Calculated properties

Calculations on orthorhombic BeF4LiNa (Pnma, No. 62) with r2SCAN yield a mean on site force constant (Na) of 68 N/m, a mean on site force constant (Li) of 55 N/m, a mean on site force constant (Be) of 313 N/m and a mean on site force constant (F) of 139 N/m.
With r2SCAN, we obtain for rhombohedral NdOPZn (R-3m, No. 166) a vibrational free energy (50 K) of 43 meV/atom, a vibrational free energy (100 K) of 40 meV/atom, a vibrational free energy (200 K) of 26 meV/atom, a vibrational free energy (298 K) of 2 meV/atom, a vibrational free energy (600 K) of -113 meV/atom and a vibrational free energy (1000 K) of -322 meV/atom.
With r2SCAN, we obtain for tetragonal CoGeMg (P4/nmm, No. 129) a percent change of axes for 1 percent of volume (a) of 0.34 and a percent change of axes for 1 percent of volume (c) of 0.31.
With r2SCAN+U, we obtain for CuMn2(PO4)2 (P-1) a rms displacement at 298 K (P, a) of 0.074 Å, a rms displacement at 298 K (P, b) of 0.076 Å, a rms displacement at 298 K (P, c) of 0.074 Å, a rms displacement at 298 K (O, a) of 0.097 Å, a rms displacement at 298 K (O, b) of 0.095 Å and a rms displacement at 298 K (O, c) of 0.098 Å.
With r2SCAN + spin-orbit coupling, we obtain for electrons in CaPtSi (P213) (remark: The undoped crystal's own electrons and holes change the coefficient by 10 μV/K or more up to 10²¹ per cm³ at 300 K, up to 10²¹ at 600 K and up to 10²¹ at 900 K, and the second set's often at heavier doping and lower temperature too. Those values, of which some even have their sign reversed, hang on the overlap, and on giving electrons and holes the same relaxation time. HSE06 gives these bands no gap) a Seebeck coefficient at 600 K (doping 1e+18 per cm³) of 16 μV/K, a Seebeck coefficient at 600 K (doping 1e+19 per cm³) of 16 μV/K, a Seebeck coefficient at 600 K (doping 1e+20 per cm³) of 16 μV/K and a Seebeck coefficient at 600 K (doping 1e+21 per cm³) of 16 μV/K.
Calculations on hexagonal Br2H12Sr7 (P-6, No. 174) with r2SCAN yield a strongest infrared line of 696 cm-1, a strongest infrared line's intensity of 9499 km/mol, a total infrared intensity of 36652 km/mol and a highest polar longitudinal frequency of 1064 cm-1.
Calculations on orthorhombic AgInSTe (I212121, No. 24) with r2SCAN and r2SCAN+rVV10 yield a refractive indices for light polarised (along a) of 2.855, a refractive indices for light polarised (along b) of 2.865 and a refractive indices for light polarised (along c) of 2.848.
Calculations on hexagonal NRe3 (P-6m2, No. 187) with PBEsol + spin-orbit coupling yield a resistivity rise at 300 K of 0.41 % per K, a resistivity at 77 K of 1.6 μΩ cm, a resistivity of 8nm wire along best of three axes at 300 K of 15 μΩ cm, a current weighted mean free path at 300 K of 6.5 nm, a Drude lifetime at 300 K of 9.4 fs and an electronic thermal conductivity by Wiedemann Franz at 300 K of 52 W/(m K).